DFT results

r²SCAN predicts that γ-manganese sulfide has a largest phonon frequency in the Brillouin zone of 349 cm^-1, a phonon band center of 202 cm^-1, a Debye temperature from the mean phonon frequency of 388 K, a largest phonon band gap of 59 cm^-1, a ZPE of 37.6 meV atom⁻¹ and a cv at 298 K of 0.521 J g⁻¹ K⁻¹. Experiment gives MnS (NaCl type, Fm-3m) a Debye temperature of 299 K (298 K, diffraction, X-ray Debye-Waller factors).
r²SCAN gives Nb₂Ir₂GaSb (I-42d) a largest phonon frequency in the Brillouin zone of 263 cm^-1, a highest longitudinal-optic mode frequency at the Brillouin zone centre of 263 cm^-1, a phonon band center of 172 cm^-1, a Debye temperature from the mean phonon frequency of 330 K, a largest phonon band gap of 0 cm^-1 and a ZPE of 32.0 meV atom⁻¹.
r2SCAN+rVV10 predicts that Ca3Sn2S7 (P63) has a largest phonon frequency in the Brillouin zone of 397 cm^-1, a highest longitudinal-optic mode frequency at the Brillouin zone centre of 397 cm^-1, a phonon band center of 199 cm^-1, a Debye temperature from the mean phonon frequency of 382 K, a largest phonon band gap of 14 cm^-1 and a ZPE of 37.0 meV atom⁻¹.
r²SCAN gives AgCuAs₂O₆ (C2/c) a largest phonon frequency in the Brillouin zone of 926 cm^-1, a highest longitudinal-optic mode frequency at the Brillouin zone centre of 913 cm^-1, a phonon band center of 338 cm^-1, a Debye temperature from the mean phonon frequency of 648 K, a largest phonon band gap of 141 cm^-1 and a ZPE of 62.8 meV atom⁻¹.